Calculated properties

Within r²SCAN+rVV10, a freestanding (001)-oriented HfO<sub>2</sub> thin film 6 cation layers thick, cut from the ferroelectric orthorhombic Pca2_1 phase (1×2 slab, polar direction c, coverage of 2 OH⁻ (positive face) and 2 H⁺ (negative face) per 52 Å² cell, 1 substitutional Zr per cell on the Hf sublattice in the negative face's first cation plane) (remark: not checked against measurements; sensitive to the arrangement of H; the k-mesh can miss a band edge) is found to have an ionization energy at the positive polar face of 6.89 eV, an E<sub>vac</sub> − E<sub>VBM</sub> at the negative polar surface of 5.79 eV, an electron affinity of the positive polar surface of 2.71 eV, a χ (P⁻ surface) of 1.62 eV and a theoretical band gap E<sub>g</sub> (counting any surface states) of 4.18 eV.
a free-standing (010) film of 2 cation layers cut from antipolar orthorhombic (Pbca) ZrO2 (indexed on a 10.1 × 5.3 × 5.1 Å cell, bare) was studied in r²SCAN+rVV10 (remark: not checked against measurements; the film left that phase as it relaxed, and what it became depends on the search; the k-mesh can miss a band edge), where its ionisation energy I (mean of top and bottom faces) equals 8.19 eV, its electron affinity E<sub>vac</sub> − E<sub>C</sub> (avg. of both sides) equals 4.01 eV and its theoretical band gap E<sub>g</sub> (counting any surface states) equals 4.18 eV.
a free-standing (010) film of 3 cation layers cut from polar orthorhombic (Pca21) HfO2 (polar axis c, bare) was studied in one-shot HSE06 on r²SCAN+rVV10 orbitals and geometries (remark: not checked against measurements; it may have no barrier to the lower form; only metastable; the k-mesh can miss a band edge), where its ionization energy of the surface with the higher vacuum level equals 8.17 eV, its ionisation energy on the lower-vacuum-level side equals 7.95 eV, its E<sub>vac</sub> − E<sub>CBM</sub> at the surface with the higher vacuum level equals 3.34 eV, its electron affinity (E<sub>vac</sub> − E<sub>C</sub>), lower-E<sub>vac</sub> surface equals 3.12 eV and its theoretical band gap E<sub>g</sub> (counting any surface states) equals 4.83 eV.